Simulation summary

Compound  Space group  Method  Crystallographic density Dx [g/cm^3]  Mean nearest-neighbour distance [Å]  Unit-cell edge length a [Å]  b [Å]  Unit-cell edge length c [Å]  Lattice angle β of the conventional cell [°]
Si2CSn  Cm  r²SCAN  4.484  2.078  15.04  3.211  9.192  110.7